DFT results

Within LAK, Cd5Se2Te3 (R3m) is found to have a computed smallest valence-to-conduction band gap at the same k-point of 0.842 eV.
BaSr2Bi2 (P-3m1) was studied in HSE06 hybrid DFT, where its E_f equals -1.1 eV/atom.
Within r2SCAN meta-GGA, HgSc2Se2Te2 (C2) (+1.5% biaxial strain in the (001) plane) is found to have an energy relative to the unstrained structure of 1.945 meV per atom and a half-trace of the in-plane stress tensor (compression negative) of 0.616 GPa.
Sc2InN3 (P-3m1) (under 8 GPa pressure) was studied in GW (G₀W₀@PBE), where its computed band-gap energy equals 2.0 eV.
Mg5S3Se2 (Cm) was studied in DD-PBE0, where its computed smallest valence-to-conduction band gap at the same k-point equals 4.565 eV.
Rb4KH5 (R-3m) was studied in r2SCAN50, where its computed smallest valence-to-conduction band gap at the same k-point equals 6.456 eV.
Pt8NiPd (P4/m) (+1.6% biaxial strain parallel to (001)) was studied in HSEsol (remark: doubtful), where its energy relative to the unstrained structure equals 6.532 meV per atom and its half-trace of the in-plane stress tensor (compression negative) equals 3.859 GPa.
InAl3Te4 (P63mc) was studied in r2SCAN+D3(BJ), where its V/N equals 32 Å³ per atom.
Within r2SCAN meta-GGA, TiPdGe (P-62m) (uniaxial [11-20] strain of +1%, laterally clamped) is found to have a lowest optical phonon frequency at Γ (imaginary shown as negative) of 78.30 cm^-1.
Within rVV10, Zr2Pt2S2Te3Se3 (Cm) is found to have a V/N of 25 Å³ per atom.
Within HISS, CaZn2P (Cm) is found to have a lowest optical phonon frequency at Γ (imaginary shown as negative) of 107.8 cm^-1.
Zr2CB (P4mm) was studied in DFT (PBEsol), where its E_f equals -0.7 eV/atom.
Within DFT (PBEsol), SrPdSb (P-6m2) (uniaxial [1-100] strain of +3%, laterally clamped) (remark: doubtful) is found to have an energy relative to the unstrained structure of 9.552 meV per atom.
Within HISS, CrNi5 (P-62m) is found to have a N(E) within ~0.2 eV of EF of 0.323 states/eV per atom, a spin polarization P close to the Fermi level of -39.90 % and a largest single-site spin moment (m_max) of 3.646 Bohr magnetons.
Within PET-MAD-S 1.6 (machine-learned potential), CaPdAuZn (R3m) is found to have a shear modulus (VRH average) of 27.48 GPa, a Hill-averaged Young's modulus of 71.50 GPa, a stiffness matrix element C11 of 127.0 GPa, a stiffness matrix element C12 of 59.51 GPa, a stiffness matrix element C13 of 32.18 GPa and a stiffness matrix element C33 of 71.32 GPa.
W2CSi (Pmm2) was studied in r2SCAN meta-GGA, where its N(E) within ~0.2 eV of EF equals 0.464 states/eV per atom, its average vF equals 3.478 10⁵ m/s, its intraband plasma frequency ωp (isotropic average) equals 3.768 eV and its directionally averaged resistivity–mean free path product equals 14.84 10⁻¹⁶ Ω m².